Simulation summary

SiO2 on biaxially strained Si0.75Ge0.25(001) (in-plane lattice constant of Si), Si dangling bond (backed by two Si and one Ge, a centre of the Pb family) near the interface, 0.9 Å into the Si0.75Ge0.25 from interface 1, total charge -1, reaction: Si-H → bare Si + H in a nearby bond
functional: HISS
remark: one path at one site in one model; the bonds that change differ from those named; the same calculation in HSE06 missed its lab check
energy of the transition state relative to the neutral passivated site alone and an electron at the conduction edge of Si0.75Ge0.25: 2.96 eV